Relaxed structures from a DFT study of N on O's site near the interface of SiO2 on the polar faces of GaN

They can include metastable forms and reference structures, such as a clean host or a free molecule. Learned potentials proposed many of the starting structures, and made any amorphous part.

A periodic cell (Ga79H6N76O72Si33, charge -1), relaxed in r2SCAN:
266
Lattice="11.4786 0 0 -0.4415 11.4701 0 0.483 -0.349 25.1699" pbc="T T T"
N 2.293 8.834 0.372
N 8.473 7.224 0.483
Ga 4.172 9.441 0.638
N 9.401 4.197 0.705
N 0.139 6.493 0.732
N 5.453 7.882 0.738
N 4.62 11.296 0.667
N 1.92 0.465 0.836
N 6.266 4.862 0.759
N 3.219 5.724 0.752
N 10.737 9.575 0.832
N 7.713 10.358 0.832
N 10.327 1.188 0.918
N 7.233 1.934 0.914
N 1.015 3.466 0.87
N 4.106 2.745 1
Ga 10.267 7.747 1.248
Ga 8.023 5.448 1.256
Ga 1.915 7.09 1.273
Ga 7.173 8.54 1.332
Ga 1.078 10.083 1.309
Ga 6.763 0.13 1.428
Ga 3.728 0.911 1.432
Ga 9 2.446 1.446
Ga 11.139 4.752 1.372
Ga 5.001 6.167 1.42
Ga 0.583 1.69 1.501
Ga 5.892 3.172 1.537
Ga 2.761 4.004 1.476
Ga 9.457 10.884 1.492
N 10.26 7.779 3.246
N 11.158 4.73 3.333
N 8.069 5.502 3.259
N 1.91 7.057 3.261
N 7.206 8.539 3.29
N 4.119 9.33 3.276
N 1.039 10.074 3.278
N 6.778 0.13 3.385
N 3.678 0.908 3.395
N 0.592 1.676 3.428
N 8.966 2.447 3.402
N 2.769 3.982 3.406
N 4.993 6.239 3.359
N 9.427 10.845 3.421
N 5.879 3.189 3.457
Ga 0.137 6.535 3.902
Ga 8.514 7.268 3.936
Ga 5.401 8.072 3.905
Ga 2.404 8.835 3.916
Ga 10.762 9.543 3.938
Ga 1.918 0.373 3.982
Ga 10.297 1.169 4.024
Ga 7.205 1.903 4.026
Ga 4.093 2.689 4.031
Ga 1.003 3.473 4.008
Ga 9.385 4.251 3.966
Ga 6.328 4.997 3.994
Ga 3.22 5.782 3.967
Ga 7.645 10.311 3.981
Ga 4.552 11.055 3.956
N 1.898 0.38 5.941
N 1.001 3.46 5.945
N 9.38 4.247 5.925
N 6.318 4.998 5.947
N 3.233 5.765 5.918
N 0.135 6.523 5.886
N 8.516 7.275 5.91
N 5.442 8.043 5.916
N 2.352 8.829 5.911
N 10.756 9.557 5.904
N 7.647 10.32 5.944
N 10.293 1.162 5.979
N 7.187 1.919 5.967
N 4.086 2.701 5.984
N 4.558 11.1 5.953
Ga 8.951 2.453 6.544
Ga 11.155 4.736 6.534
Ga 1.913 7.046 6.51
Ga 10.279 7.791 6.535
Ga 9.424 10.816 6.548
Ga 6.764 0.127 6.573
Ga 3.662 0.891 6.559
Ga 0.6 1.67 6.574
Ga 5.87 3.217 6.569
Ga 2.755 3.999 6.566
Ga 8.064 5.51 6.598
Ga 4.994 6.274 6.573
Ga 7.194 8.542 6.573
Ga 4.123 9.31 6.558
Ga 1.025 10.075 6.577
N 1.933 7.041 8.445
N 6.776 0.134 8.54
N 3.647 0.899 8.521
N 0.611 1.666 8.537
N 8.931 2.451 8.478
N 5.853 3.224 8.521
N 2.722 4.008 8.511
N 11.146 4.714 8.486
N 4.995 6.266 8.548
N 10.269 7.794 8.498
N 7.207 8.552 8.55
N 9.442 10.808 8.506
N 8.041 5.505 8.57
N 4.135 9.309 8.556
N 1.021 10.088 8.565
Ga 10.274 1.168 9.024
Ga 0.166 6.519 9.006
Ga 7.173 1.942 9.136
Ga 4.054 2.725 9.065
Ga 9.38 4.216 9.137
Ga 2.344 8.792 9.141
Ga 4.553 11.125 9.12
Ga 1.913 0.392 9.226
Ga 0.981 3.459 9.188
Ga 6.27 4.982 9.244
Ga 3.22 5.771 9.182
Ga 8.519 7.28 9.203
Ga 5.466 8.023 9.204
Ga 10.752 9.539 9.208
Ga 7.681 10.335 9.173
N 10.237 1.18 10.907
N 0.227 6.519 10.876
N 3.988 2.758 10.953
N 7.131 1.952 11.089
N 9.36 4.201 11.082
N 3.229 5.764 11.11
N 2.377 8.794 11.097
N 7.745 10.362 11.128
N 4.539 11.148 11.111
N 0.904 3.43 11.219
N 8.514 7.265 11.189
N 5.489 8.046 11.237
N 1.931 0.403 11.295
N 6.217 4.954 11.265
N 10.792 9.483 11.252
Ga 4.133 9.338 11.475
Ga 11.109 4.84 11.612
Ga 6.801 0.155 11.702
Ga 3.751 1.042 11.734
Ga 0.441 1.575 11.699
Ga 8.924 2.411 11.676
Ga 5.723 3.116 11.722
Ga 10.353 7.596 11.672
Ga 9.54 10.901 11.689
Ga 2.723 3.998 11.795
Ga 8.019 5.445 11.773
Ga 1.897 6.997 11.791
Ga 7.273 8.613 11.892
Ga 1.096 10.029 11.91
Ga 4.914 6.267 11.966
O 10.636 6.032 13.072
O 10.941 0.304 13.207
O 4.889 2.035 13.201
H 2.733 3.941 13.32
H 1.684 6.928 13.3
O 6.636 -0.17 13.444
O 8.927 1.982 13.443
O 8.177 5.301 13.566
O 7.396 8.929 13.691
O 1.443 9.751 13.66
O 4.781 6.383 13.796
Si 9.599 5.575 14.248
Si 9.807 0.914 14.264
Si 7.056 10.347 14.407
Si 4.953 2.42 14.799
O 8.473 11.116 14.771
O 6.042 3.642 14.868
O 3.137 8.078 14.938
Si 2.365 9.5 14.938
O 3.531 10.646 14.931
O 10.123 4.245 14.979
Si 3.908 6.669 15.125
O 3.494 2.895 15.308
O 2.797 5.475 15.32
O 9.609 6.826 15.278
O 10.562 1.669 15.481
O 5.429 1.198 15.733
O 0.964 3.488 15.679
O 6.073 10.226 15.708
Si 10.876 3.195 15.942
Si 2.481 4.003 15.913
O 7.34 5.851 16.024
Si 4.715 11.08 15.96
Si 6.76 4.319 16.157
O 1.508 9.607 16.29
Si 8.493 6.951 16.429
O 4.756 6.773 16.546
O 8.156 8.529 16.638
O 7.893 3.306 16.695
O 10.453 9.909 16.804
O 5.607 4.432 17.298
O 10.335 3.344 17.481
O 2.638 4.066 17.497
Si 0.438 9.608 17.471
Si 8.984 9.673 17.455
O 4.184 10.817 17.462
O 8.061 10.987 17.654
Si 5.236 5.917 17.86
O 9.08 6.477 17.86
Si 8.799 3.205 18.046
O 0.428 8.153 18.209
O 0.846 10.793 18.516
O 6.565 6.42 18.691
O 8.537 1.821 18.819
Si 2.696 4.846 18.892
O 4.023 5.788 18.916
Si 4.826 -0.166 18.997
Si 7.961 0.32 18.972
O 9.354 9.222 18.974
O 6.372 0.284 19.11
O 8.335 4.367 19.087
O 1.391 5.783 19.093
Si 8.105 5.975 19.059
O 3.947 1.177 19.252
Si 0.929 7.286 19.49
O 2.801 3.652 19.953
O 3.968 10.052 19.959
Si 1.15 -0.156 20.056
O 2.239 8.032 20.056
O 1.634 1.367 20.315
Si 3.095 2.103 20.291
Si 9.395 10.118 20.334
O 8.091 11.067 20.312
O 8.572 6.637 20.445
O 10.637 11.139 20.462
O 11.202 7.139 20.584
Si 2.813 9.319 20.853
O 1.603 10.383 21.013
Si 9.758 7.373 21.275
O 9.468 8.962 21.442
O 3.973 2.248 21.634
O 5.381 0.106 22.208
O 3.19 8.78 22.326
Si 4.864 1.518 22.76
O 9.66 6.779 22.798
O 6.137 2.201 23.511
O 11.052 4.625 23.531
O 1.103 7.648 23.48
O 9.839 2.228 23.618
O 4.876 4.3 23.606
O 8.372 4.393 23.636
O 2.312 4.987 23.602
O 6.984 6.575 23.578
Ga 5.689 10.781 23.642
O 7.879 -0.209 23.704
O 1.153 1.159 23.73
Si 2.32 8.671 23.717
O 4.319 6.767 23.751
O 8.263 8.656 23.775
O 1.777 10.212 23.803
O 3.739 1.076 23.906
Ga 0.775 5.906 23.944
Si 8.524 7.074 23.918
N 5.338 9.067 23.925
O 9.954 10.618 23.856
Si 9.811 3.768 24.05
Ga 6.618 3.959 23.992
Ga 10.889 0.873 24.117
Si 3.772 5.297 24.13
Si 5.727 7.512 24.111
Si 2.378 0.282 24.244
Si 8.459 10.172 24.239
H 1.526 3.078 25.015
H 11.157 9.345 24.985
H 7.676 1.538 25.059
H 4.629 2.39 25.153

A periodic cell (Ga79H6N76O72Si33, charge -1), relaxed in r2SCAN:
266
Lattice="11.4786 0 0 -0.4415 11.4701 0 0.483 -0.349 25.1699" pbc="T T T"
N 8.493 7.195 0.533
N 2.31 8.844 0.452
N 5.443 8.076 0.588
N 9.408 4.177 0.698
N 6.271 4.889 0.747
N 3.259 5.753 0.713
N 0.143 6.478 0.731
N 7.741 10.409 0.823
N 4.577 11.118 0.842
N 1.937 0.468 0.85
N 10.365 1.198 0.913
N 7.216 1.928 0.88
N 4.115 2.711 0.948
N 1.042 3.479 0.856
N 10.73 9.566 0.851
Ga 4.107 9.366 1.196
Ga 8.038 5.43 1.267
Ga 5.043 6.27 1.312
Ga 1.909 7.07 1.269
Ga 10.274 7.736 1.261
Ga 7.201 8.587 1.28
Ga 1.058 10.097 1.324
Ga 6.733 0.116 1.369
Ga 3.751 0.874 1.417
Ga 8.997 2.422 1.42
Ga 2.804 4.012 1.421
Ga 11.145 4.737 1.367
Ga 0.616 1.706 1.501
Ga 5.889 3.185 1.504
Ga 9.474 10.902 1.493
N 11.166 4.724 3.328
N 8.082 5.496 3.26
N 5.016 6.27 3.284
N 1.912 7.048 3.257
N 10.273 7.777 3.256
N 7.21 8.549 3.259
N 4.105 9.291 3.257
N 1.043 10.077 3.296
N 6.79 0.134 3.37
N 3.677 0.915 3.402
N 0.605 1.683 3.428
N 8.971 2.441 3.383
N 5.884 3.194 3.43
N 2.792 3.989 3.365
N 9.44 10.85 3.422
Ga 3.247 5.784 3.928
Ga 0.14 6.524 3.903
Ga 8.519 7.271 3.92
Ga 5.437 8.055 3.917
Ga 2.371 8.816 3.937
Ga 10.763 9.545 3.944
Ga 4.566 11.075 3.92
Ga 1.925 0.381 3.987
Ga 10.306 1.176 4.017
Ga 7.208 1.903 4.005
Ga 4.103 2.693 4.013
Ga 1.027 3.48 3.992
Ga 9.393 4.239 3.959
Ga 6.329 5.003 3.957
Ga 7.654 10.323 3.966
N 1.905 0.379 5.945
N 1.017 3.463 5.933
N 9.388 4.243 5.918
N 6.321 5.003 5.92
N 3.25 5.766 5.889
N 0.144 6.52 5.885
N 8.521 7.277 5.898
N 5.45 8.046 5.905
N 2.362 8.826 5.91
N 10.763 9.556 5.908
N 7.656 10.319 5.935
N 4.564 11.088 5.924
N 10.303 1.164 5.975
N 7.192 1.92 5.953
N 4.097 2.702 5.97
Ga 3.674 0.89 6.544
Ga 8.955 2.451 6.537
Ga 11.164 4.731 6.527
Ga 1.925 7.035 6.502
Ga 10.285 7.788 6.531
Ga 9.43 10.819 6.544
Ga 6.77 0.126 6.556
Ga 0.609 1.674 6.568
Ga 5.878 3.22 6.554
Ga 2.77 4 6.553
Ga 8.069 5.509 6.581
Ga 5.004 6.272 6.565
Ga 7.207 8.546 6.569
Ga 4.132 9.311 6.561
Ga 1.03 10.076 6.579
N 1.944 7.037 8.438
N 6.781 0.132 8.528
N 3.659 0.896 8.509
N 0.62 1.665 8.533
N 8.937 2.447 8.473
N 5.862 3.224 8.51
N 2.734 4.008 8.5
N 11.155 4.71 8.479
N 5.005 6.266 8.538
N 10.276 7.792 8.495
N 7.214 8.551 8.545
N 9.449 10.807 8.505
N 8.048 5.504 8.558
N 4.143 9.307 8.552
N 1.03 10.084 8.564
Ga 10.282 1.167 9.021
Ga 0.174 6.516 9
Ga 7.178 1.939 9.131
Ga 4.065 2.723 9.058
Ga 9.386 4.214 9.128
Ga 2.351 8.788 9.139
Ga 4.562 11.125 9.119
Ga 1.924 0.39 9.22
Ga 0.993 3.459 9.18
Ga 6.279 4.98 9.237
Ga 3.231 5.768 9.177
Ga 8.525 7.278 9.2
Ga 5.475 8.02 9.204
Ga 10.759 9.537 9.206
Ga 7.687 10.336 9.172
N 10.246 1.177 10.905
N 3.998 2.754 10.947
N 0.235 6.515 10.871
N 7.136 1.947 11.087
N 9.368 4.197 11.073
N 3.239 5.761 11.104
N 2.385 8.791 11.095
N 7.75 10.36 11.129
N 4.546 11.145 11.11
N 0.916 3.429 11.21
N 8.52 7.265 11.188
N 5.497 8.042 11.236
N 1.94 0.399 11.294
N 6.226 4.95 11.258
N 10.802 9.479 11.251
Ga 4.14 9.334 11.476
Ga 11.117 4.835 11.605
Ga 6.807 0.152 11.71
Ga 3.76 1.041 11.736
Ga 0.453 1.575 11.685
Ga 8.931 2.407 11.673
Ga 5.731 3.113 11.721
Ga 10.361 7.591 11.667
Ga 9.548 10.897 11.69
Ga 2.733 3.996 11.793
Ga 8.028 5.441 11.768
Ga 1.906 6.992 11.788
Ga 7.278 8.613 11.9
Ga 1.105 10.024 11.917
Ga 4.924 6.261 11.964
O 10.648 6.019 13.069
O 10.936 0.282 13.207
O 4.883 2.035 13.207
H 2.742 3.942 13.318
H 1.695 6.921 13.297
O 8.934 1.975 13.438
O 6.63 -0.168 13.453
O 8.188 5.293 13.56
O 7.38 8.934 13.702
O 1.465 9.747 13.667
O 4.795 6.352 13.795
Si 9.61 5.562 14.246
Si 9.81 0.905 14.264
Si 7.046 10.353 14.425
Si 4.955 2.416 14.808
O 8.468 11.118 14.782
O 6.06 3.623 14.873
O 3.177 8.072 14.92
Si 2.383 9.483 14.948
O 10.127 4.232 14.982
O 3.529 10.645 14.971
Si 3.934 6.658 15.128
O 3.503 2.906 15.325
O 2.811 5.479 15.345
O 9.624 6.814 15.277
O 10.581 1.661 15.471
O 0.974 3.493 15.694
O 6.071 10.239 15.735
O 5.422 1.198 15.751
Si 10.886 3.185 15.945
Si 2.489 4.008 15.943
O 7.376 5.811 16.032
Si 4.708 11.085 16.003
Si 6.778 4.287 16.169
O 1.527 9.545 16.305
Si 8.518 6.92 16.44
O 4.793 6.765 16.541
O 7.896 3.259 16.713
O 8.172 8.497 16.654
O 10.489 9.839 16.845
O 5.62 4.418 17.302
O 10.344 3.321 17.484
O 2.632 4.069 17.529
Si 0.483 9.582 17.509
Si 9.012 9.623 17.482
O 4.164 10.838 17.506
O 8.118 10.958 17.676
Si 5.268 5.91 17.86
O 9.117 6.446 17.865
Si 8.813 3.173 18.059
O 0.518 8.166 18.314
O 0.88 10.807 18.512
O 6.603 6.406 18.682
O 8.57 1.789 18.844
Si 2.738 4.84 18.929
O 4.058 5.79 18.917
Si 4.843 -0.167 19.049
Si 7.992 0.287 18.983
O 9.355 9.165 19.004
O 6.404 0.245 19.083
O 8.35 4.34 19.093
Si 8.136 5.952 19.066
O 1.446 5.785 19.172
O 3.99 1.18 19.355
Si 0.984 7.278 19.595
O 2.873 3.651 19.992
O 3.985 10.042 20.008
Si 1.155 -0.146 20.05
O 2.27 8.005 20.245
O 1.615 1.386 20.297
O 8.087 11.015 20.34
Si 3.092 2.099 20.363
Si 9.407 10.071 20.355
O 10.641 11.108 20.442
O 8.603 6.603 20.454
O 11.225 7.109 20.643
Si 2.833 9.352 20.944
O 1.615 10.418 21.027
Si 9.77 7.335 21.312
O 9.487 8.929 21.476
O 3.852 2.207 21.78
O 5.608 0.314 21.876
O 3.207 8.978 22.471
Ga 6.036 10.488 22.716
Si 4.908 1.457 22.759
O 9.675 6.714 22.82
N 5.917 8.772 22.791
O 4.969 4.538 23.467
O 11.098 4.578 23.538
O 1.153 7.607 23.497
O 7.875 -0.273 23.646
O 9.895 2.197 23.607
O 6.028 2.268 23.598
O 8.404 4.328 23.604
O 2.368 5.024 23.57
O 1.26 1.184 23.735
O 7.032 6.492 23.711
O 3.884 0.703 23.833
O 4.271 6.959 23.814
Si 2.304 8.673 23.805
O 9.992 10.652 23.844
Ga 0.802 5.872 23.943
Si 5.787 7.623 23.892
O 8.453 8.621 23.888
O 1.582 10.142 23.925
Si 9.838 3.734 24.041
Ga 6.63 4.044 23.964
Si 8.561 7.029 23.962
Ga 10.983 0.88 24.112
Si 3.815 5.42 24.08
Si 8.506 10.178 24.231
Si 2.412 0.205 24.253
H 7.644 1.543 25.025
H 1.536 3.071 25.003
H 11.163 9.342 25.004
H 4.713 2.346 25.102

A periodic cell (Ga79H6N76O72Si33, net moment 1 μB), relaxed in r2SCAN:
266
Lattice="11.4786 0 0 -0.4415 11.4701 0 0.483 -0.349 25.1699" pbc="T T T"
N 2.29 8.847 0.44
N 8.45 7.21 0.508
N 4.575 11.104 0.572
N 9.374 4.178 0.69
N 6.242 4.882 0.744
N 3.212 5.732 0.714
N 0.107 6.48 0.707
N 5.402 8.016 0.652
N 1.874 0.457 0.841
N 0.998 3.465 0.841
N 10.699 9.56 0.825
N 7.71 10.348 0.84
N 10.302 1.177 0.896
N 7.184 1.924 0.887
N 4.099 2.72 0.96
Ga 4.066 9.349 1.203
Ga 3.711 0.875 1.331
Ga 8.008 5.429 1.263
Ga 1.869 7.059 1.265
Ga 10.245 7.734 1.254
Ga 7.179 8.546 1.324
Ga 1.017 10.089 1.32
Ga 6.731 0.11 1.356
Ga 8.965 2.425 1.426
Ga 2.752 3.991 1.431
Ga 11.113 4.737 1.356
Ga 4.99 6.207 1.361
Ga 0.551 1.699 1.492
Ga 5.869 3.185 1.519
Ga 9.44 10.883 1.494
N 1.886 7.043 3.245
N 10.24 7.773 3.241
N 4.081 9.312 3.209
N 6.738 0.117 3.327
N 3.667 0.887 3.32
N 11.136 4.721 3.313
N 8.05 5.493 3.251
N 4.976 6.256 3.304
N 7.176 8.532 3.275
N 1.01 10.067 3.279
N 0.571 1.675 3.413
N 8.941 2.433 3.379
N 5.857 3.189 3.433
N 2.755 3.974 3.364
N 9.405 10.841 3.415
Ga 3.206 5.767 3.942
Ga 0.108 6.519 3.902
Ga 8.495 7.258 3.933
Ga 5.4 8.047 3.92
Ga 2.339 8.813 3.925
Ga 10.731 9.537 3.946
Ga 4.532 11.076 3.949
Ga 1.902 0.375 3.96
Ga 10.276 1.167 4.02
Ga 7.179 1.894 4
Ga 4.072 2.674 3.994
Ga 0.988 3.471 3.992
Ga 9.364 4.235 3.957
Ga 6.305 4.995 3.973
Ga 7.619 10.315 3.963
N 1.886 0.376 5.915
N 7.165 1.909 5.938
N 4.068 2.687 5.947
N 0.988 3.457 5.924
N 9.361 4.239 5.909
N 6.295 4.998 5.922
N 3.22 5.757 5.889
N 0.117 6.516 5.875
N 8.496 7.272 5.897
N 5.416 8.044 5.892
N 2.341 8.823 5.888
N 10.738 9.551 5.899
N 7.625 10.318 5.921
N 4.536 11.084 5.917
N 10.277 1.157 5.967
Ga 8.929 2.446 6.534
Ga 5.849 3.21 6.55
Ga 11.138 4.725 6.528
Ga 1.899 7.033 6.501
Ga 10.261 7.785 6.535
Ga 9.404 10.813 6.543
Ga 6.745 0.122 6.565
Ga 3.643 0.887 6.552
Ga 0.586 1.666 6.563
Ga 2.742 3.989 6.552
Ga 8.044 5.503 6.588
Ga 4.975 6.266 6.569
Ga 7.178 8.542 6.567
Ga 4.103 9.306 6.569
Ga 1.007 10.075 6.571
N 1.923 7.038 8.43
N 6.757 0.13 8.524
N 3.637 0.893 8.506
N 0.6 1.66 8.521
N 8.914 2.446 8.463
N 5.837 3.22 8.499
N 2.712 4.002 8.495
N 11.134 4.707 8.473
N 4.982 6.265 8.534
N 10.256 7.79 8.49
N 7.19 8.549 8.533
N 4.12 9.307 8.545
N 9.427 10.802 8.494
N 8.026 5.501 8.553
N 1.009 10.084 8.55
Ga 10.261 1.165 9.015
Ga 0.154 6.513 8.998
Ga 7.157 1.94 9.131
Ga 4.043 2.72 9.063
Ga 9.366 4.213 9.129
Ga 2.328 8.787 9.142
Ga 4.539 11.123 9.127
Ga 1.901 0.388 9.227
Ga 0.97 3.451 9.184
Ga 6.258 4.976 9.237
Ga 3.208 5.765 9.177
Ga 8.504 7.277 9.198
Ga 5.454 8.02 9.206
Ga 10.741 9.536 9.207
Ga 7.667 10.333 9.169
N 10.227 1.178 10.893
N 3.982 2.753 10.948
N 0.221 6.516 10.863
N 7.12 1.95 11.081
N 9.351 4.201 11.069
N 3.221 5.76 11.102
N 2.367 8.793 11.093
N 7.735 10.361 11.118
N 4.53 11.145 11.114
N 0.895 3.424 11.209
N 8.504 7.265 11.177
N 5.481 8.046 11.228
N 1.923 0.401 11.285
N 6.212 4.949 11.251
N 10.788 9.481 11.252
Ga 4.122 9.334 11.485
Ga 11.101 4.838 11.602
Ga 6.795 0.154 11.704
Ga 3.742 1.042 11.74
Ga 0.428 1.568 11.707
Ga 8.916 2.41 11.666
Ga 5.715 3.114 11.728
Ga 10.345 7.589 11.669
Ga 9.533 10.902 11.68
Ga 2.713 3.993 11.795
Ga 8.012 5.445 11.77
Ga 1.889 6.994 11.787
Ga 7.266 8.614 11.893
Ga 1.093 10.03 11.924
Ga 4.911 6.262 11.957
O 10.628 6.044 13.052
O 10.963 0.329 13.186
O 4.882 2.052 13.213
H 2.724 3.932 13.32
H 1.675 6.937 13.296
O 6.651 -0.153 13.449
O 8.94 1.993 13.432
O 8.177 5.317 13.562
O 7.401 8.942 13.688
O 1.483 9.786 13.671
O 4.814 6.373 13.783
Si 9.603 5.585 14.241
Si 9.828 0.932 14.254
Si 7.077 10.364 14.41
Si 4.967 2.438 14.816
O 8.507 11.123 14.751
O 6.068 3.651 14.871
O 3.191 8.095 14.893
O 10.137 4.25 14.954
Si 2.402 9.508 14.951
O 3.555 10.663 14.978
Si 3.948 6.682 15.113
O 3.521 2.931 15.346
O 2.825 5.504 15.313
O 9.637 6.832 15.275
O 10.59 1.686 15.466
O 0.987 3.516 15.667
O 6.111 10.254 15.723
O 5.446 1.217 15.75
Si 10.9 3.214 15.927
Si 2.496 4.043 15.927
O 7.386 5.851 16.038
Si 4.749 11.098 15.993
Si 6.788 4.324 16.163
O 1.557 9.557 16.317
Si 8.537 6.955 16.442
O 4.802 6.795 16.528
O 7.914 3.302 16.701
O 8.21 8.535 16.659
O 10.528 9.877 16.878
O 5.633 4.453 17.3
O 10.363 3.367 17.466
O 2.607 4.147 17.513
Si 0.523 9.599 17.53
Si 9.043 9.657 17.5
O 4.245 10.828 17.505
O 8.135 10.984 17.686
Si 5.284 5.948 17.85
O 9.134 6.485 17.872
Si 8.833 3.216 18.043
O 0.554 8.183 18.339
O 0.945 10.804 18.549
O 6.616 6.443 18.683
O 8.594 1.833 18.824
Si 2.757 4.885 18.923
O 4.072 5.84 18.909
Si 4.901 -0.17 19.042
Si 8.034 0.33 18.995
O 9.385 9.199 19.025
O 8.367 4.375 19.087
Si 8.149 5.984 19.063
O 6.445 0.283 19.151
O 1.474 5.82 19.243
O 4.013 1.16 19.325
Si 1.01 7.318 19.636
O 2.926 3.668 19.949
O 4.061 10.038 20.009
Si 1.225 -0.13 20.079
O 1.649 1.419 20.287
Si 3.132 2.115 20.307
O 2.281 8.059 20.306
O 8.181 11.106 20.345
Si 9.447 10.111 20.373
O 8.611 6.624 20.465
O 10.731 11.08 20.508
O 11.238 7.157 20.677
Si 2.911 9.396 20.968
O 1.735 10.501 21.078
Si 9.769 7.379 21.311
O 9.464 8.961 21.496
O 3.929 2.234 21.704
O 5.355 0.088 22.276
O 3.297 8.975 22.51
Si 4.822 1.493 22.811
O 9.66 6.783 22.844
N 5.773 8.889 23.091
O 4.922 4.49 23.492
O 11.054 4.582 23.523
O 1.159 7.621 23.477
O 9.788 2.203 23.609
O 6.028 2.251 23.594
O 8.369 4.383 23.614
O 2.317 5.009 23.562
O 1.108 1.158 23.713
O 6.972 6.477 23.679
Ga 5.588 10.631 23.664
O 7.76 -0.26 23.806
O 4.244 6.912 23.802
O 8.178 8.616 23.823
Si 2.299 8.69 23.793
O 9.886 10.607 23.817
O 3.695 0.998 23.942
Ga 0.759 5.884 23.917
Si 8.506 7.032 23.948
O 1.614 10.173 23.877
Si 9.794 3.745 24.034
Ga 6.604 4.018 23.962
Si 5.736 7.515 24.039
Ga 10.846 0.853 24.093
Si 3.763 5.372 24.087
Si 2.301 0.255 24.249
Si 8.413 10.151 24.242
H 7.627 1.55 25.03
H 1.493 3.066 24.987
H 11.13 9.334 24.978
H 4.676 2.4 25.115
